r2SCAN+rVV10 run on monoclinic ThTl2As2O6 (space group C2/m) finished: mean Bader basin volume (Tl) = 28.9 Å³, mean Bader basin volume (Th) = 18.0 Å³, mean Bader basin volume (As) = 18.2 Å³, mean Bader basin volume (O) = 15.8 Å³
r2SCAN+rVV10 run on monoclinic TiTl2Cl4F2 (space group C2/m) finished: electron mass (along b) = 1.4 m_e, electron mass (at 3° from a) = 3.4 m_e, electron mass (at 3° from the normal to the ab plane) = 16 m_e
r2SCAN+rVV10 run on monoclinic Ba6N3Te (space group P2_1/m) finished: states at the Fermi level = 0.10 per eV per atom
r2SCAN run on tetragonal Ni3Mn (space group I4/mmm) finished: net magnetic moment = 1.41 μB/atom; vs measured: Ni3Mn (Cu3Au type (L1_2), Pm-3m): saturation moment per atom = 1.02 μB
r2SCAN+U run on SrBiMnSbO6 (space group Pc) finished: sizes of spin moments (with spin-orbit coupling, Mn) = 4.19 μB
r2SCAN run on orthorhombic CuRh2Sr2 (space group Immm) finished: formation energy = -0.22 eV/atom
r2SCAN+rVV10 run on monoclinic PbLiRbBr4 (space group P2_1/m) finished: electron density of states mass = 4.4 m_e, effective density of conduction states at 300 K = 2.3e+20 per cm³, distance to the next conduction band = 0.00 eV, hole mass = 2.1 m_e, hole density of states mass = 3.4 m_e, effective density of valence states at 300 K = 1.6e+20 per cm³
r2SCAN+rVV10 run on C10H10HgI2N4 (space group P-1) finished: electron mass (at 3° from [011]) = 2.3 m_e, electron mass (at 6° from the normal to the bc plane) = 5.6 m_e
r2SCAN+rVV10 run on monoclinic Hf2RbCl9 (space group P2/c) finished: formation energy = -2.24 eV/atom
r2SCAN run on monoclinic MgCuF5 (space group P2_1/c) finished: net magnetic moment = 0.00 μB/atom
r2SCAN run on Ti2IrPdCu2Al2 (space group P-4m2) finished: plasma frequency = 3.08 eV, rms Fermi velocity = 3.03 ×10⁵ m/s, resistivity times mean free path = 16.1 ×10⁻¹⁶ Ω m², lowest plasma frequency = 3.07 eV, highest plasma frequency = 3.10 eV, resistivity times mean free path along best axis = 15.9 ×10⁻¹⁶ Ω m²
r2SCAN+U run on tetragonal CrAlGeO6 (space group P4_2nm) finished: shear modulus = 140 GPa, Young's modulus = 352 GPa, Poisson ratio = 0.26, density = 4.99 g/cm³, hydrostatic bulk modulus = 238 GPa, universal anisotropy index = 1.0
HSE06 run on tetragonal Ca5Sb3F (space group I4/mcm) finished: computed least direct gap = 1.10 eV, computed band gap with spin-orbit coupling = 0.80 eV, computed least direct gap with spin-orbit coupling = 0.90 eV
r2SCAN+U run on monoclinic NpSc2NiO8 (space group C2/m) finished: mean Bader charge (Ni) = 1.52 e, mean Bader charge (Sc) = 2.12 e, mean Bader charge (Np) = 2.99 e, mean Bader charge (O) = -1.09 e
r2SCAN run on monoclinic FeCrZr (space group C2/m) finished: field gradient Vzz (Zr) = -1.09 ×10²¹ V/m², field gradient's asymmetry (Zr) = 0.41, quadrupole coupling size (Zr) = 4.62 MHz, highest NQR line (Zr) = 1.35 MHz, field gradient Vzz (Fe) = -3.90 ×10²¹ V/m², field gradient's asymmetry (Fe) = 0.73
r2SCAN run on LaMn2Si2C (space group P4/mmm) finished: log moment slope with log volume = 1.38, hydrostatic bulk modulus = 112 GPa
r2SCAN+rVV10 run on rhombohedral TaZr3Se8 (space group R-3m) finished: unscreened plasma energy of free electrons = 2.48 eV, least unscreened plasma energy over polarisations = 1.32 eV, lowest plasmon = 0.83 eV, width of clear window above plasmon = 0.26 eV, sunlight absorbed by an opaque piece = 64 %, daylight through a 10 nm film = 39 %
r2SCAN run on rhombohedral Al2AuBa (space group R3m) finished: plasma frequency = 4.01 eV, rms Fermi velocity = 5.29 ×10⁵ m/s, resistivity times mean free path = 18.4 ×10⁻¹⁶ Ω m², lowest plasma frequency = 3.10 eV, highest plasma frequency = 4.39 eV, resistivity times mean free path along best axis = 17.1 ×10⁻¹⁶ Ω m²
r2SCAN+rVV10 run on Ruddlesden–Popper Pb2Cs3Br7 finished: nearest neighbours (Pb–Br) = 2.94 Å, nearest neighbours (Cs–Br) = 3.52 Å
r2SCAN+U run on Cu3Zn3Te2O12 (space group I213) finished: largest spin moment within a sphere = 0.72 μB
r2SCAN+rVV10 run on trigonal MgPbBaBr6 (space group P-31c) finished: mean Bader basin volume (Ba) = 29.0 Å³, mean Bader basin volume (Pb) = 25.3 Å³, mean Bader basin volume (Mg) = 6.0 Å³, mean Bader basin volume (Br) = 41.7 Å³
r2SCAN+SOC run on monoclinic AgGeSbO5 (space group C2/c) finished: valence spin splitting = 0.00 meV, valence spin splitting coefficient α = 0.00 eV Å, conduction spin splitting = 0.00 meV, conduction spin splitting coefficient α = 0.00 eV Å
r2SCAN run on trigonal HgGeTeO6 (space group P312) finished: field gradient Vzz (Ge) = 1.91 ×10²¹ V/m², field gradient's asymmetry (Ge) = 0.00, quadrupole coupling size (Ge) = 9.06 MHz, highest NQR line (Ge) = 1.51 MHz, field gradient Vzz (Te) = 4.58 ×10²¹ V/m², field gradient's asymmetry (Te) = 0.00
r2SCAN run on orthorhombic Nb2BC (space group Cmcm) finished: elastic constant (C44) = 148 GPa, elastic constant (C55) = 255 GPa, elastic constant (C66) = 141 GPa